Computed values

DFT-r2SCAN gives In2MnFeO6 (P-6m2) (remark: not the ground state) an electronic density of states near the Fermi level (within about 0.4 eV) of 0.079 states/eV per atom, a spin polarization near EF of -31.59 % and a largest local spin magnetic moment μ_spin of 3.818 μ_B.
rev-vdW-DF2 predicts that cadmium germanium phosphide (No. 160) has an electronic density of states near the Fermi level (within about 0.4 eV) of 0.269 states/eV per atom.
PBE+D3(BJ) gives W3MoTe8 (No. 6) an electronic density of states near the Fermi level (within about 0.4 eV) of 0.309 states/eV per atom.
rSCAN predicts that a manganese substitutional on titanium (Mn_{Ti}) in C14 Laves phase TiFe2 (No. 194) (25% Mn substitution) (remark: doubtful) has an electronic density of states near the Fermi level (within about 0.4 eV) of 0.523 states/eV per atom, a spin polarization near EF of 0.55 %, a net spin magnetization integrated over the cell of 17.85 μ_B and a largest local spin magnetic moment μ_spin of 3.466 μ_B.
DFT-r2SCAN gives Hf2ZrTiSe8 (No. 164) an electronic density of states near the Fermi level (within about 0.4 eV) of 0.114 states/eV per atom.
DFT-PBE gives AgCuSn (No. 139) an electronic density of states near the Fermi level (within about 0.4 eV) of 0.348 states/eV per atom.
DFT-r2SCAN gives a neutral ruthenium vacancy defect (Vac_{Ru}) (next to 1 Nb, 8 Ru and 3 Ta) in TaNbRu6 (No. 12) (32 atoms per supercell) an electronic density of states near the Fermi level (within about 0.4 eV) of 1.005 states/eV per atom.
PBEsol+SOC gives a scandium substitutional on zirconium (Sc_{Zr}) in ZrMo2 (No. 141) (12.5% Sc-doped, under -0.8% (001) epitaxial strain) an electronic density of states near the Fermi level (within about 0.4 eV) of 0.661 states/eV per atom.
DFT-PBE predicts that Na substituting for Hf in HfZr2N3 (Pmmn) (1 in 4) has an electronic density of states near the Fermi level (within about 0.4 eV) of 0.269 states/eV per atom.
DFT-r2SCAN predicts that D019 yttrium trialuminide (No. 194) has an electronic density of states near the Fermi level (within about 0.4 eV) of 0.298 states/eV per atom.
DFT (LDA) predicts that Pb substituting for Sb in sudburyite (PdSb) (P63/mmc) (1 in 16) has an electronic density of states near the Fermi level (within about 0.4 eV) of 0.432 states/eV per atom.
DFT-PBE gives a neutral titanium vacancy defect (Vac_{Ti}) in Ti2NbTa2C5 (No. 12) (30 atoms per supercell) an electronic density of states near the Fermi level (within about 0.4 eV) of 0.264 states/eV per atom.
vdW-DF-C09 gives a bismuth substitutional on sulfur (Bi_{S}) (next to 1 Mo and 2 Nb) in NbWMo2S8 (No. 25) (1 in every 16 substituted) an electronic density of states near the Fermi level (within about 0.4 eV) of 0.247 states/eV per atom.
DFT-PBEsol predicts that a neutral Ag vacancy in Pt3Ag (Cmmm) (under +0.5% of biaxial strain in the (110) plane, 32-atom cell) has an electronic density of states near the Fermi level (within about 0.4 eV) of 0.907 states/eV per atom.
PBE+SOC predicts that LaRu3Si2 (No. 191) (remark: doubtful: the average over energy may be far from the value at the Fermi level itself, and can even change the other way) has an electronic density of states near the Fermi level (within about 0.4 eV) of 0.848 states/eV per atom.
DFT (LDA) predicts that a neutral N vacancy in AlNbN2 (R-3m) (28-atom cell) has an electronic density of states near the Fermi level (within about 0.4 eV) of 0.253 states/eV per atom.
DFT-PBEsol gives an oxygen substitutional on nitrogen (O_{N}) in Hf3ZrC2N2 (No. 139) (1 in every 8 substituted) an electronic density of states near the Fermi level (within about 0.4 eV) of 0.222 states/eV per atom.
AM05 predicts that a neutral tungsten vacancy defect (Vac_{W}) (site 1 of 2) in TaW2Mo2N5 (No. 156) (40 atoms per supercell) has an electronic density of states near the Fermi level (within about 0.4 eV) of 0.399 states/eV per atom.
DFT-PBEsol predicts that a zinc substitutional on gallium (Zn_{Ga}) in L12 Fe3Ga (25% Zn substitution) has an electronic density of states near the Fermi level (within about 0.4 eV) of 0.701 states/eV per atom, a spin polarization near EF of -17.11 %, a net spin magnetization integrated over the cell of 27.38 μ_B and a largest local spin magnetic moment μ_spin of 2.300 μ_B.
DFT-PBE predicts that hexagonal vanadium diboride has an electronic density of states near the Fermi level (within about 0.4 eV) of 0.386 states/eV per atom.
PBE+D3(BJ) predicts that a gallium substitutional on aluminum (Ga_{Al}) (site 3 of 4) in Cu3Al5 (No. 25) (5% Ga substitution) has an electronic density of states near the Fermi level (within about 0.4 eV) of 0.326 states/eV per atom.
WC predicts that Mg substituting for Ti in alpha-Ti (P63/mmc) (6.25% Mg) has an electronic density of states near the Fermi level (within about 0.4 eV) of 1.263 states/eV per atom.
PBEsol+SOC predicts that an aluminum substitutional on gallium (Al_{Ga}) (site 2 of 2) in ZrGa3 (No. 139) (16.7% Al substitution) has an electronic density of states near the Fermi level (within about 0.4 eV) of 0.311 states/eV per atom.
DFT-r2SCAN gives an antimony substitutional on molybdenum (Sb_{Mo}) in Mo2CrN3 (No. 187) (25% Sb substitution) an electronic density of states near the Fermi level (within about 0.4 eV) of 0.521 states/eV per atom.